aluminum antimonate (Cmmm)
functional: r2SCAN meta-GGA
crystallographic density D_x: 5.77 g/cm3
formation energy with respect to competing phases: 7 meV atom⁻¹
atomization energy per atom: 5.22 eV atom⁻¹

AlYGe (Cmcm)
functional: r²SCAN, for the best-conducting or the mean polarisation
remark: above a zero of ε1 at 0.82 eV that is too damped to count
first plasmon energy E_p (best-conducting or mean polarisation): 15.40 eV